Computed values

CoPt<sub>2</sub>NiSi<sub>4</sub> (Pm, #6) by PBEsol -> d<sub>min</sub>(Pt–first shell) 2.366 Å, d<sub>max</sub> from Pt to its first coordination shell 2.806 Å
PtPd<sub>3</sub>Ge<sub>4</sub> (Pm, #6) by PBEsol -> d<sub>min</sub>(Pt–first shell) 2.482 Å, d<sub>max</sub> from Pt to its first coordination shell 2.965 Å
Ti<sub>2</sub>PtNiSi<sub>2</sub> (P2<sub>1</sub>/m, #11) by PBEsol -> d<sub>min</sub>(Pt–first shell) 2.421 Å, d<sub>max</sub> from Pt to its first coordination shell 2.943 Å
ordered PtGe<sub>0.25</sub>Si<sub>0.75</sub> (Pm, #6) by r²SCAN -> d<sub>min</sub>(Pt–first shell) 2.401 Å, d<sub>max</sub> from Pt to its first coordination shell 3.015 Å
RhCoPt<sub>2</sub> (C2/m, #12) by PBEsol -> d<sub>min</sub>(Pt–first shell) 2.653 Å, d<sub>max</sub> from Pt to its first coordination shell 2.714 Å
PtNiGeSi (Pm) by PBE -> d<sub>min</sub>(Pt–first shell) 2.444 Å, d<sub>max</sub> from Pt to its first coordination shell 2.967 Å
Ti<sub>3</sub>PtSi<sub>4</sub> (Pm, #6) by PBE -> d<sub>min</sub>(Pt–first shell) 2.455 Å, d<sub>max</sub> from Pt to its first coordination shell 2.845 Å